With LDA, we obtain for B4 Fe4 Pd1 Pt1 (No. 83) a density of states within about 0.4 eV of the Fermi level of 0.804 states/eV per atom, a spin polarisation near the Fermi level of -29.48 % and a largest spin moment on one atom of 1.870 μB.